First-principles data

Compound & Symmetry & Case & Method & Surface energy σ [J/m2] \\
\hline
Ti4MnRh3(110) surface & P4/mmm, No. 123 & 4.2 Å thin film & r2SCAN meta-GGA & 2.15 \\
RbLi2F3(100) surface & I4/mmm, No. 139 & 7.7 Å thin film & WC & 0.46 \\